Simulation summary

Calculations on BiSb3S2Se2Te2 in Cm with r2SCAN+rVV10 (remark: doubtful: it includes the strain energy of another functional's geometry) yield a mixing enthalpy with respect to C2/m Sb2SSeTe and C2/m Bi2SSeTe of -2.612 meV/atom.